According to GGA-PBEsol, the band of the Hf-Cl stretch of Cl bonded to Hf (one mode per cell) at the reacting site after the step MoCl5 → MoCl4* + Cl* on bare monoclinic HfO$_{2}$ ($\bar{1}$11) slab (cell area 1.3 nm²) (remark: such values missed their lab check in r2SCAN+rVV10; the product may have lower forms; less sure, as it couples to atoms that were held) has a harmonic wavenumber of 330 cm^-1.

At the RPBE//r2SCAN+rVV10 level, the reaction O-AlMe2* + N2O → O-AlMe(OMe)* + N2 (oxidant's insertion; following O-H* + AlMe3 → O-AlMe2* + CH4; the grafted Al is bonded to one O and one OH of the surface) on hydroxylated α-Al2O3(0001), with 15.3 bridging OH per nm² (1.37 nm² cell) (remark: not checked against measurements) shows an adsorption energy before reaction (negative if bound) of 0.05 eV, an overall reaction energy, from separated reactants to separated products of -2.72 eV, an energy of reaction from isolated reactants to isolated products, at the best site identified of -3.11 eV, a reaction energy to the adsorbed product state, referenced to the separated reactants, before desorption of -2.67 eV and a desorption energy E$_{des}$ (gaseous product) of -0.05 eV.

At the RPBE//rev-vdW-DF2 level, the reaction Al(CH3CH(CH2)CH3)2* → Al(CH3CH(CH2)CH3)* + CH3CH(CH2)CH3* on Al-terminated NiAl(100) (remark: this method puts whole depositions too far uphill) shows a ΔE of reaction with adsorbates at infinite separation of -1.08 eV.

According to r2SCAN+rVV10, initially bare amorphous InGaZnO4, after adsorbing 12.0 HBr per nm² (1.16 nm² cell) (remark: a rebuilt layer, which a real surface needn't reach; one patch of a glass that a learned potential made) has a mean QTAIM (Bader) atomic charge in the starting surface, surface Ga subsequently bonded to 1 added Br of 1.91 e, a Q$_{Bader}$ (mean, after modification) of surface Ga bonded to 1 added Br of 1.86 e, a mean d(Ga–O) of intact back bonds, pre-modification, surface Ga receiving 1 added Br of 1.874 Å and an average backbond length to O after the modification for surface Ga bound to 1 of the added Br (intact backbonds only) of 1.884 Å.

According to r2SCAN on HSE06 geometries, a Se dopant on an O site in β-Ga$_{2}$O$_{3}$ in C2/m (charge +1, spin 1/2, on the O site with 3 Ga at a mean 1.91 Å, about C1 symmetry, nucleus: Se with 3 Ga at 2.32 to 2.51 Å and 1 O at 2.56 Å, part of the defect and with the most spin) (remark: this charge is never the stable one; the isotropic part lacks core polarization; in a test radical the isotropic part was over 25% off the all-electron value) has a selenium-77 isotropic hfcc of 301 MHz and a ⁷⁷Se anisotropic HFCC A$_{dip}$ (A∥ = A$_{iso}$ + 2A_dip) of 298 MHz.

According to HSE06 on r2SCAN geometries, an O atom (bonded to 1 Ga and 3 Zn; to 1 Ga and 2 Zn without the defect; 3.88 Å from the defect) at interstitial H (charge +1; as a hydroxyl; nearest metals Zn at 2.3 Å, Zn at 2.5 Å, Ga at 2.6 Å, Zn at 2.8 Å and Zn at 2.9 Å) in a-GaZnO (Ga:Zn = 1:2) (remark: such values missed their lab check; a learned potential made the glass) has a ¹⁷O quadrupole coupling C_Q (eQV_zz/h) of -2.66 MHz.

According to r²SCAN, polar orthorhombic (Pca21) Hf0.5Zr0.5O2 with Sc on 12.5% of the cation sites and compensating vacancies on 3.12% of the O sites ((001) film at -2% biaxial strain, one quasi-random Hf14Zr14Sc4O62 cell, uniform polarization reversal with the polar and spacer layers swapping roles) (remark: the same calculation in r2SCAN+rVV10 missed its lab check; the polar phase is strongly distorted; real films switch at far lower fields) has an intrinsic coercive field for forward switching, from the steepest slope of the energy path of 8.7 MV/cm and an intrinsic E$_{c}$ from the steepest slope of the path (backward) of 3.2 MV/cm.

At the r²SCAN level, the aluminum arsenide AlAs in F$\bar{4}$3m (sheared along [$\bar{1}$$\bar{1}$2] on (111), cell otherwise free to relax) (remark: past the first instability in r2SCAN) shows a normal strain ε$_{n}$ across the shear plane at γ = 31.5% of 3.3 % and a normal strain ε$_{n}$ across the shear plane at γ = 35% of 3.6 %.

At the harmonic transition-state theory on optB88-vdW//rev-vdW-DF2 level, N$_{2}$H$_{4}$* → NH$_{2}$NH* + H* on acac-precovered Ir(111) (3.1 acac/nm²) (1.61 nm² cell, acac: acetylacetonate) (remark: the same calculation in rev-vdW-DF2 missed its lab check on clean surfaces' barriers; the layer rearranges into a higher form than its reference, and a lower one may exist; the layer has a lower arrangement that the search missed; the barrier may be too high, as the path starts above the reactants' lowest state; the search may have missed a lower arrangement of the layer) shows a log₁₀ of the forward rate constant k$_{f}$ (s⁻¹) at 200 °C of 4.6, a log₁₀ of the forward rate constant k$_{f}$ (s⁻¹) at 300 °C of 6.1 and a log₁₀ of the forward rate constant k$_{f}$ (s⁻¹) at 400 °C of 7.2.

At the GGA-PBEsol level, B diffusion along the W Σ13(431)[$\bar{1}$11] symmetric tilt GB (bcc) (remark: the same calculation in r2SCAN missed its lab check) shows a B interstitial migration barrier along [$\bar{1}$11] of 0.95 eV and a B interstitial migration barrier along [2$\bar{5}$7] of 3.09 eV.

According to GGA-PBEsol, the band of the C-H stretch of CH3 bonded to two Si (the 2nd highest in wavenumber of 3 such; one mode per cell) at the reacting site after the step SiMe3(NMe2) → SiMe3* + NMe2* on clean β-Si$_{3}$N$_{4}$(0001) slab (cell area 1.5 nm²) (remark: not checked against measurements; the product may have lower forms; rough, from few k-points) has a sum of the two in-plane components of the infrared intensity per cell of 120 km/mol.

At the dielectric-dependent range-separated hybrid r2SCAN level, a single nickel adatom on a free-standing 2H-WS$_{2}$ monolayer compressed biaxially by 2% (remark: such values missed their lab check) shows a (0/+) charge transition level above the VBM of 0.61 eV, a donor ionization energy (0/+) of 2.51 eV and a vacuum-aligned ε(+1/0) of -5.75 eV.

According to HSE, a Ru dopant on a Zr site in m-ZrO$_{2}$ (charge +2, spin 1, about C1 symmetry, nucleus: O with 1 Ru at 2.11 Å, 3 Zr at 2.22 to 2.32 Å and 2 O at 2.38 to 2.40 Å, 2.11 Å from the atom with the most spin) (remark: the ground state is unsure) has a principal component of A(¹⁷O) with the smallest absolute value of -1.70 MHz, a principal component of A(¹⁷O) with the second-largest magnitude of -3.99 MHz, a largest-magnitude principal value of the ¹⁷O hyperfine tensor of 13.4 MHz and a core correction A$_{1c}$ to the ¹⁷O Fermi-contact hyperfine coupling of -3.35 MHz.

According to r2SCAN+rVV10, a surface Cu atom (bonded to 9 Cu, and to Ni of the adsorbate; level with the adsorbate-free surface's top heavy atom; one of 3 alike) beside the adsorbed product of the step Ni(CO)4 → Ni(CO)3* + CO* on bare Cu(111) (coverage 1.14 per nm²) (remark: the product may have lower forms) has a smallest bond length d(Cu–Cu) of 2.50 Å, a largest bonded Cu–Cu distance of 2.58 Å and a Cu(surface)-Ni(adsorbate) bond distance of 2.48 Å.

According to r²SCAN, carbon on the oxygen site near the interface of a-SiO$_{2}$ on a-InGaZnO$_{4}$ (distance from interface 1 into the amorphous InGaZnO$_{4}$: 4.0 Å) (remark: one site in one model; the glass itself may hold the carrier; includes a wider rearrangement of the stack; an unsure charge correction; the same calculation in HSE06 missed its lab check) has a Fermi level above the amorphous InGaZnO$_{4}$ VBM at which charge states +6 and +4 have equal formation energy of 1.41 eV.

At the HSE06 on r2SCAN geometries level, an O atom (bonded to 4 Zn at 1.93 to 2.01 Å) in amorphous InGaZnO_x (In/Ga/Zn molar ratio 1/1/4) (no defects, quench #5) (remark: such values missed their lab check; a learned potential made the glass) shows a ¹⁷O quadrupole coupling C_Q (eQV_zz/h) of 2.84 MHz.

According to HSE, an O-vacancy defect close to the Al$_{2}$O$_{3}$ (amorphous)/ZnO(11$\bar{2}$0) heterointerface (1.3 Å deep in the a-Al$_{2}$O$_{3}$ layer measured from interface 2, bonded to 2 Al and 1 Zn) (remark: one site in one model) has a net magnetic moment (spin only) in charge state +2 of 0.00 μ_B and a shortest distance between neighboring atoms across the vacancy, Al-Zn, charge state +2 of 3.21 Å.

At the PBEsol on rescaled r2SCAN geometries level, the H-S pair (interstitial H and S on Mo's site) in Mo in Im$\bar{3}$m (supercell of 108 sites, pair distance 3.76 Å, 1 shared host neighbour, H with 4 neighbouring Mo) (remark: not checked against measurements) shows an E$_{bind}$ (> 0 attractive, < 0 repulsive) of 0.076 eV.

At the TASK on r2SCAN geometries level, Ge-doped BP (F-43m, 3.12% of P sites substituted, 1.3×10²¹ cm⁻³) (periodic neutral impurities, r2SCAN lattice of the undoped host, spin-orbit coupling neglected) (remark: the same calculation in HSE06 missed its lab check) shows an optical m* for p-type carriers of 0.385 mₑ and an ω$_{p}$ (unscreened) of 2.19 eV.

At the binary-encounter-Bethe (BEB) theory on Hartree-Fock orbitals with an ωB97M-V threshold level, gaseous Pt(CO)2(NMe3) (name: dicarbonyl(trimethylamine)platinum) (remark: not checked against measurements) shows a total electron-impact ionization cross section at the peak of 21.6 Å² and a peak position of the electron-impact ionization cross section of 82 eV.

At the r²SCAN level, Ir-substituting W at the [001] symmetric tilt Σ5 (310) grain boundary in CsCl-type IrAl (one impurity atom per 0.85 nm²) (remark: not checked against measurements) shows a surface segregation energy from a substitutional site in bulk IrAl, solute left at its as-cleaved site (negative if bound) of 0.95 eV.

According to B3LYP-D4/C-PCM, the second transition state in the aqueous cleavage of the Si-O bond of Si(OH)-O at a corner of the cage Si4O6, whose other corners bear H (a cluster model of SiO2) by water (helped by H3PO4) (3 further explicit waters, etchant at 1 mol/L, associative path; at this point: Si-O breaks and 2 H transfers) has a Si–O distance to the leaving group of 2.004 Å and a magnitude of the imaginary vibrational frequency of 421 cm^-1.

According to r²SCAN, vacancy-assisted Ni migration in tantalum boride TaB$_{2}$ in P6/mmm (occupying the Ta lattice site, associated with a missing Ta atom) (remark: not checked against measurements; the ideal crystal is unstable in this method) has an E$_{b}$(solute–vacancy), with E$_{b}$ > 0 for attraction of 0.00 eV.

According to r2SCAN-D4/SMD//B3LYP-D4, the aqueous cleavage of the Si-C bond of Si(OH)-CH2 at a corner of the cage Si4(CH2)6, whose other corners bear H (a cluster model of SiC) by water (3 further explicit waters, in pure water, dissociative path) (remark: this method missed its lab check) has a Gibbs energy change ΔG for forming the prereaction complex from the separated reactants at 25 °C of 14.5 kJ mol⁻¹, a Gibbs energy of the first transition state relative to the separated reactants (Si-C breaks and 3 H transfers, 25 °C) of 182.8 kJ/mol, a free-energy change at 25 °C from the separated reactants to the intermediate with the bond broken and the site left vacant of 92.0 kJ mol⁻¹ and a ΔG$_{PC}$ relative to isolated reactants (T = 25 °C) of -58.2 kJ mol⁻¹.

At the HSE06 on r2SCAN+rVV10 geometries level, polar Pca2₁ Hf$_{0.5}$Zr$_{0.5}$O$_{2}$ with cation-site La and anion-site F fractions of 3.12% and 1.56% respectively (zero pressure, single Zr$_{16}$Hf$_{15}$LaO$_{63}$F SQS realization, uniform (no nucleation or domain walls) switching via Pbcm with through-plane O displacement past the cations) (remark: not checked against measurements) shows a transition-state energy for polarization switching, relative to the initial polar state of 174.0 meV per formula unit.

At the ωB97M-V/C-PCM//B3LYP-D4 level, HF$_{2}$⁻-mediated Hf–O bond scission in the HfO$_{2}$ model cluster Hf(OH)$_{3}$-OHf(OH)$_{3}$ in water (2 added explicit waters, c(etchant) = 1 mol/L, via initial addition of the new group to the metal) (remark: this method missed its lab check; includes the metal's uptake of water; the metal may hold too few waters; forms with a further bridge, which can be much lower, were left out) shows a Gibbs free energy of TS3 (Hf-F bond formation) relative to the separated reactants at 25 °C of -145.4 kJ mol⁻¹.

At the ωB97X-D3(BJ) level, the product complex of the gas-phase abstraction Cu(P(CH3)3)(acac) + O → Cu(CH3C(O)CHC(CH2)O)(P(CH3)3) + OH (triplet; acac: acetylacetonate) shows a length of the C–H bond that is cleaved in the reaction of 4.50 Å, a C–H Mayer BO (bond cleaved in the reaction) of 0.00, an O-H internuclear distance for the bond formed in going from reactants to products of 0.96 Å and an oxygen-hydrogen bond order from Mayer analysis for the bond that the reaction forms of 0.96.

According to optB88-vdW//rev-vdW-DF2, the dissociation of adsorbed HCOOH into adsorbed COOH and H on CH$_{2}$CHCHCH$_{2}$-precovered Ru(0001) (2.0 CH$_{2}$CHCHCH$_{2}$ per nm²) (surface cell area 1.02 nm²) (remark: not checked against measurements) has a ΔE of reaction with adsorbates at infinite separation of -0.78 eV.

According to r2SCAN on HSE06 geometries, the Be–Be complex (Be$_{B}$–Be$_{B}$) in h-BN in P6$_{3}$/mmc (at the measured lattice, charge -1, spin 1/2, about C2 symmetry, nucleus: N with 1 B at 1.41 Å and 2 Be at 1.58 Å, with the most spin) (remark: in a test radical the isotropic part was over 25% off the all-electron value) has an isotropic ¹⁴N hfcc of 35.7 MHz and a ¹⁴N dipolar HFCC A$_{dip}$ (A∥ = A$_{iso}$ + 2A_dip) of 33.3 MHz.

According to B2GP-PLYP-D3(BJ)//ωB97X-D3(BJ), the gas-phase dissociative electron attachment e⁻ + CrO2(NMe2)2 → CrO2(NMe2)⁻ + NMe2 (remark: not checked against measurements; the double hybrid and the other functionals disagree) has a 0 K thermochemical limit for the reaction of 2.20 eV.

According to r2SCAN-D4/SMD//B3LYP-D4, the H$_{3}$PO$_{4}$-assisted attack of water on Si(OH)$_{3}$-OSn(OH)$_{3}$ (a cluster representing tin silicate) that breaks the Si–O bond in aqueous solution (microsolvated by 3 extra waters, 1 mol/L etchant, associative route) (remark: this method missed its lab check; the metal has fewer neighbors than in many solids, so may react far more easily than its film; the metal may hold too few waters; forms with a further bridge, which can be much lower, were left out) has a ΔG‡ at 25 °C (maximum rise in G from the reactants or any prior minimum) of 76.5 kJ mol⁻¹ and a base-10 logarithm of the per-bond Eyring rate in s⁻¹ at 25 °C and an etchant concentration of 1 mol L⁻¹ of -0.6.

At the r²SCAN level, an O atom (bonded to 2 Ga and 1 Zn at 1.84 to 2.02 Å) in a-GaZnO (Ga:Zn = 5:1) (no defects, quench #8) (remark: such values missed their lab check; a learned potential made the glass) shows a ¹⁷O quadrupole coupling C_Q (eQV_zz/h) of 4.94 MHz and an electric-field-gradient (EFG) asymmetry η of 0.58.